When NaAg4Ga2(101) (I4/mmm) is calculated with r2SCAN meta-GGA, the surface energy is 0.7 J/m2. We ran DFT (PBEsol) on the (112) surface of CaNiIn4 (Cmcm) (no spin) and found that its surface energy is 0.8 J/m2.